Computed values

Crystal; Space group; System; Theory; Remark; Result
Al3TiRu2; Pmmm; fixed Ru2CoAl3 cell; DFT-PBE; -; N(E) within ~0.4 eV of EF 0.594 states/eV per atom
Al2B4N5As; Amm2; -; rev-vdW-DF2; doubtful; N(E) within ~0.4 eV of EF 0.158 states/eV per atom
NbSi5C3Ge3; P3m1; -; DFT-PBE; -; N(E) within ~0.4 eV of EF 0.302 states/eV per atom
Cr5Te8; P-3m1; under 2 GPa; DFT-PBE; -; "N(E) within ~0.4 eV of EF 0.452 states/eV per atom; electron spin polarization in an energy window around EF 59.52 %; maximum site-projected spin moment 2.957 μ_B"